Calculated properties

* gas-phase ion-pair formation e⁻ + Hf(OMe)4(CO) → Hf(OMe)3(CO)⁺ + OCH3⁻ + e⁻: B2GP-PLYP-D3(BJ)//ωB97X-D3(BJ) (remark: not checked against measurements) thermochemical threshold energy at 0 K 8.48 eV
* dissociative ionization of gas-phase WS2 by electron impact to give WS⁺ + S + 2e⁻: r²SCAN-D4//ωB97X-D3(BJ) (remark: not checked against measurements; a ground state's spin is unsure) thermochemical threshold energy at 0 K 12.91 eV
* gas-phase dissociative electron attachment e⁻ + TiEtCl3 → TiEtCl2⁻ (rearranged) + Cl: CCSD(T)//ωB97X-D3(BJ) (remark: not checked against measurements; some of this molecule's thresholds have a large triples correction) thermochemical threshold energy at 0 K 3.02 eV
* gas-phase DI process e⁻ + TaO2(OH) → 2e⁻ + TaO2⁺ + OH: ωB97M-V//ωB97X-D3(BJ) (remark: not checked against measurements) thermochemical threshold energy at 0 K 13.62 eV
* the gas-phase dissociative electron attachment e⁻ + LaCl2Br → LaClBr + Cl⁻: r²SCAN-D4//ωB97X-D3(BJ) (remark: not checked against measurements) thermochemical threshold energy at 0 K 1.71 eV
* the gas-phase dissociative electron attachment e⁻ + NH2OH → HONH + H⁻, parent molecule: hydroxylamine: PBE0-D3(BJ)//ωB97X-D3(BJ) (remark: not checked against measurements) thermochemical threshold energy at 0 K 2.82 eV
* the gas-phase dissociative electron attachment e⁻ + ZnCl2(NH3) → ZnCl2⁻ + NH3: CCSD(T)//ωB97X-D3(BJ) (remark: not checked against measurements) thermochemical threshold energy at 0 K -0.15 eV
* gas-phase DI process e⁻ + Sn(NH2)4 → 2e⁻ + Sn(NH2)3⁺ + NH2: CCSD(T)//ωB97X-D3(BJ) (remark: not checked against measurements; a structure keeps a stray imaginary mode) thermochemical threshold energy at 0 K 9.80 eV
* the gas-phase dissociative electron attachment e⁻ + CH3CHFCH3 → iPr + F⁻, parent molecule: 2-fluoropropane: PBE0-D3(BJ)//ωB97X-D3(BJ) (remark: not checked against measurements) thermochemical threshold energy at 0 K 1.51 eV
* gas-phase dissociative electron attachment e⁻ + PH2(SiMe3) → PH2⁻ + SiMe3: B2GP-PLYP-D3(BJ)//ωB97X-D3(BJ) (remark: not checked against measurements) thermochemical threshold energy at 0 K 2.06 eV
* gas-phase DEA channel BH3(py) + e⁻ → H⁻ + BH2(py), py: pyridine: PBE0-D3(BJ)//ωB97X-D3(BJ) (remark: not checked against measurements) thermochemical threshold energy at 0 K 2.26 eV
* dissociative electron capture by gaseous SnH3(SH) to give SnH2(SH)⁻ and atomic hydrogen: PBE0-D3(BJ)//ωB97X-D3(BJ) (remark: not checked against measurements) thermochemical threshold energy at 0 K 0.75 eV
* dissociative electron ionisation of an isolated RuO2Cl2 molecule giving neutral RuOCl2, O⁺ and 2 outgoing electrons: B2GP-PLYP-D3(BJ)//ωB97X-D3(BJ) (remark: not checked against measurements; a ground state's spin is unsure) thermochemical threshold energy at 0 K 17.80 eV
* the gas-phase dissociative ionization e⁻ + BF(OH2) → B(OH2) + F⁺ + 2 e⁻: B2GP-PLYP-D3(BJ)//ωB97X-D3(BJ) (remark: not checked against measurements; the neutral has a lower form) thermochemical threshold energy at 0 K 24.95 eV
* dissociative electron ionisation of an isolated IrH(CO) molecule giving neutral Ir(CO), H⁺ and 2 outgoing electrons: ωB97M-V//ωB97X-D3(BJ) (remark: not checked against measurements; includes a large, rough spin-orbit shift) thermochemical threshold energy at 0 K 16.08 eV
* gas-phase dissociative electron attachment e⁻ + SiH2=NH → SiH2 + NH⁻, parent molecule: silanimine: r²SCAN-D4//ωB97X-D3(BJ) (remark: not checked against measurements) thermochemical threshold energy at 0 K 4.41 eV
* dissociative electron ionisation of an isolated CClI3 molecule giving neutral CI3, Cl⁺ and 2 outgoing electrons: B2GP-PLYP-D3(BJ)//ωB97X-D3(BJ) (remark: this method's mean absolute error is over its lab check's limit) thermochemical threshold energy at 0 K 15.66 eV
* gas-phase ion-pair formation e⁻ + CuCl(SMe2) → CuCl⁻ + Me2S⁺ + e⁻: PBE0-D3(BJ)//ωB97X-D3(BJ) (remark: not checked against measurements) thermochemical threshold energy at 0 K 8.86 eV
* gas-phase dissociative ionization e⁻ + AlHMe2 → AlHMe + CH3⁺ + 2 e⁻: ωB97M-V//ωB97X-D3(BJ) (remark: not checked against measurements) thermochemical threshold energy at 0 K 13.36 eV
* gas-phase ion-pair formation e⁻ + MoO(OEt) → Mo(OEt)⁺ + O⁻ + e⁻: r²SCAN-D4//ωB97X-D3(BJ) (remark: not checked against measurements) thermochemical threshold energy at 0 K 12.35 eV
* gas-phase ion-pair formation e⁻ + GaMe(O2CH) → GaMe⁺ + O2CH⁻ + e⁻: PBE0-D3(BJ)//ωB97X-D3(BJ) (remark: not checked against measurements) thermochemical threshold energy at 0 K 7.47 eV
* the gas-phase dissociative ionization e⁻ + TeCl(SH) → Te(SH) + Cl⁺ + 2 e⁻: r²SCAN-D4//ωB97X-D3(BJ) (remark: not checked against measurements) thermochemical threshold energy at 0 K 15.62 eV
* the gas-phase dissociative ionization e⁻ + CH2FCN → CH2FC + N⁺ + 2 e⁻, parent molecule: fluoroacetonitrile: ωB97M-V//ωB97X-D3(BJ) thermochemical threshold energy at 0 K 23.45 eV
* e + SnH2(C2H3) → SnH2⁻ + C2H3 (dissociative attachment, gas phase): CCSD(T)//ωB97X-D3(BJ) (remark: not checked against measurements) thermochemical threshold energy at 0 K 0.88 eV